- Tl3SbS4 (I-43m, cubic): hybrid DFT (HSE06) calculated band gap 1.87 eV
- TaMoTe4 (P-62m): r2SCAN+rVV10 density 8.30 g/cm³, energy above competing phases 28 meV/atom, cohesive energy 4.40 eV/atom, states at Fermi level 0.61 per eV per atom
- AlRuO4 (I4_1md, tetragonal), double counting: following, kelvin: 600: PBEsol+DMFT at 600 K magnetic ions' share of the states at the poorer edge of the gap by DMFT, taken as 0 if there is no gap or a wide band sets it 51 %
- PbCu2SiS4 (I-42m, tetragonal): DFT (r2SCAN) net moment 0.00 μB per atom
- Li5Be4N3 (R-3m, rhombohedral): DFT (r2SCAN) bulk modulus 61 GPa
- LaAu2GaGe (I4mm, tetragonal): DFT (r2SCAN) net moment 0.00 μB per atom
- Ni3Pd3Si2B (P-62m, hexagonal): DFT (r2SCAN) volume 11.6 Å³ per atom
- Rb4Cr6S7 (Amm2, orthorhombic): r2SCAN+rVV10 net moment 0.00 μB per atom